First-principles data

[optB88-vdW//rev-vdW-DF2] Nb(CH3)3Cl2(ads) → Nb(CH3)2Cl2(ads) + CH3(ads) on NbSi2(10-12) (Si termination, Cl precoverage 7.8 nm⁻²), 1.53 nm² cell (remark: the same calculation in rev-vdW-DF2 missed its lab check on clean surfaces' barriers; the layer has a lower arrangement that the search missed; the surface itself rearranges; DFT didn't follow the whole path; it binds differently on the clean surface): coverage-induced shift of the transition-state energy from its clean-surface value, both relative to the gas phase = 1.47 eV
[r2SCAN+rVV10//rev-vdW-DF2] reaction Ru(Me-amd)2(CO)2* → Ru(CH3NC(CH3)NCH2)(Me-amd)(CO)2* + H* on Al-terminated RuAl(100) precovered with 14.9 Al per nm², 1.61 nm² cell, Me-amd: N,N'-dimethylacetamidinate (remark: the same calculation in rev-vdW-DF2 missed its lab check on clean surfaces' barriers; the surface itself rearranges; the layer is metastable; it binds differently on the clean surface): coverage-induced shift of the transition-state energy from its clean-surface value, both relative to the gas phase = -0.27 eV
[rev-vdW-DF2] reaction SiH(CH3)3* → SiH(CH3)2* + CH3* on Ir(111) precovered with 2.5 Me-amd per nm², 1.61 nm² cell, Me-amd: N,N'-dimethylacetamidinate (remark: this method missed its lab check on clean surfaces' barriers; the clean surface's value is doubtful; the clean surface's cell may differ in width): coverage-induced shift of the transition-state energy from its clean-surface value, both relative to the gas phase = 0.80 eV
[optB88-vdW//rev-vdW-DF2] CH3OH* + F* → CH3O* + HF* on Rh(111) predosed to 9.9 F per nm², 1.01 nm² cell (remark: the same calculation in rev-vdW-DF2 missed its lab check on clean surfaces' barriers; it binds differently on the clean surface): coverage-induced shift of the transition-state energy from its clean-surface value, both relative to the gas phase = 0.42 eV
[RPBE//rev-vdW-DF2] reaction Ru(EtCp)(dmpd)* → Ru(EtCp)* + dmpd* on Ru(0001) precovered with 7.5 NH per nm², 1.59 nm² cell, dmpd: 2,4-dimethylpentadienyl (remark: the layer has a lower arrangement that the search missed; DFT didn't follow the whole path; it binds differently on the clean surface; the clean surface's value is doubtful): coverage-induced shift of the transition-state energy from its clean-surface value, both relative to the gas phase = 1.93 eV
[rev-vdW-DF2] reaction MoO2(acac)2* + O* → MoO2(acac)* + CH3C(O)2CHC(CH3)O* on Mo(321) precovered with 7.8 O per nm², 1.67 nm² cell, acac: acetylacetonate (remark: this method missed its lab check on clean surfaces' barriers; the clean surface was searched harder than the layer; only an estimate, as no saddle converged; it binds differently on the clean surface; the clean surface's cell may differ in width; the clean surface's value is doubtful): coverage-induced shift of the transition-state energy from its clean-surface value, both relative to the gas phase = 4.36 eV
[RPBE//rev-vdW-DF2] the reaction SiH2Cl2* → SiHCl2* + H* on Si-terminated tetragonal WSi2(112) precovered with 18.5 W per nm², 1.24 nm² cell (remark: the layer is metastable; only an estimate, as no saddle converged; a reactant or product has no intact minimum; it binds differently on the clean surface; further bonds break past the saddle): coverage-induced shift of the transition-state energy from its clean-surface value, both relative to the gas phase = -3.22 eV
[rev-vdW-DF2] the reaction SiHCl3* → SiHCl2* + Cl* on Si-terminated IrSi(011) (axes b < a < c) precovered with 7.6 Si per nm², 1.57 nm² cell (remark: this method missed its lab check on clean surfaces' barriers; the clean surface's value is doubtful; the saddle is mainly another motion than the bond's breaking): coverage-induced shift of the transition-state energy from its clean-surface value, both relative to the gas phase = 0.27 eV
[r2SCAN+rVV10//rev-vdW-DF2] elementary reaction Si3H8* → SiH3SiH2SiH2* + H* on the Si-terminated (111) surface of C54-phase TiSi2 at a preadsorbed F coverage of 15.4 nm⁻², 1.36 nm² cell (remark: the same calculation in rev-vdW-DF2 missed its lab check on clean surfaces' barriers; the layer has a lower arrangement that the search missed; the surface itself rearranges; counts from the reactant's rearranged layer; may include a further rebuilding of the surface; it binds differently on the clean surface): coverage-induced shift of the transition-state energy from its clean-surface value, both relative to the gas phase = 1.80 eV
[RPBE//rev-vdW-DF2] CoH(PF3)4* dissociation to CoH(PF3)3* + PF3* on Si-precovered CoSi(100) (Co/Si termination, 14.1 Si adatoms nm⁻²), 1.56 nm² cell (remark: the clean surface's value is doubtful): coverage-induced shift of the transition-state energy from its clean-surface value, both relative to the gas phase = 0.57 eV
[optB88-vdW//rev-vdW-DF2] reaction AlH3(N(CH3)3)* → AlH3* + N(CH3)3* on Al/Co-terminated CoAl(110) precovered with 3.3 CH2CHCH2 per nm², 0.91 nm² cell (remark: the same calculation in rev-vdW-DF2 missed its lab check on clean surfaces' barriers; the clean surface was searched harder than the layer; only an estimate, as no saddle converged): coverage-induced shift of the transition-state energy from its clean-surface value, both relative to the gas phase = 0.31 eV
[r2SCAN+rVV10//rev-vdW-DF2] the reaction Co(acac)2* → Co(acac)* + acac* on Si-terminated CoSi2(111) precovered with 4.7 I per nm², 1.49 nm² cell, acac: acetylacetonate (remark: the same calculation in rev-vdW-DF2 missed its lab check on clean surfaces' barriers; getting through the layer probably has a higher barrier; may be bound too weakly, as this method favours another spin; it binds differently on the clean surface; the top lies below the separated reactants or products): coverage-induced shift of the transition-state energy from its clean-surface value, both relative to the gas phase = 0.59 eV
[rev-vdW-DF2] Si3H8* ⟶ SiH3SiH2* + SiH3* on Ni/Si-terminated NiSi(111) with a Cp areal density of 1.9 per nm², 1.54 nm² cell (remark: this method missed its lab check on clean surfaces' barriers; the clean surface's cell may differ in width): coverage-induced shift of the transition-state energy from its clean-surface value, both relative to the gas phase = 0.23 eV
[r2SCAN+rVV10//rev-vdW-DF2] adsorbed SiH3N(CH3)2 splitting into adsorbed N(CH3)2 and adsorbed SiH3 on the Si-terminated (10-12) facet of TaSi2, precovered with 7.9 CH3O nm⁻², 1.53 nm² cell (remark: the same calculation in rev-vdW-DF2 missed its lab check on clean surfaces' barriers; the layer has a lower arrangement that the search missed; the surface itself rearranges; counts from the reactant's rearranged layer; the top may be too high, as its layer is in a higher form than the reactant's; the search may have missed a lower arrangement of the layer; may include a further rebuilding of the surface; only an estimate, as no saddle converged; it binds differently on the clean surface): coverage-induced shift of the transition-state energy from its clean-surface value, both relative to the gas phase = 2.19 eV
[rev-vdW-DF2] reaction ScCp2Cl* → Sc(cyclo[CCHCHCHCH])CpCl* + H* on Al/Sc-terminated Al3Sc(111) precovered with 2.5 (Cp) per nm², 2.03 nm² cell (remark: this method missed its lab check on clean surfaces' barriers; the surface itself rearranges): coverage-induced shift of the transition-state energy from its clean-surface value, both relative to the gas phase = 1.01 eV
[optB88-vdW//rev-vdW-DF2] the reaction SiH3N(CH3)2* → SiH2N(CH3)2* + H* on Si-terminated MnP-type RhSi(011) (axes b < a < c) precovered with 12.6 Si per nm², 1.58 nm² cell (remark: the same calculation in rev-vdW-DF2 missed its lab check on clean surfaces' barriers; the search may have missed a lower arrangement of the layer; it binds differently on the clean surface): coverage-induced shift of the transition-state energy from its clean-surface value, both relative to the gas phase = 1.21 eV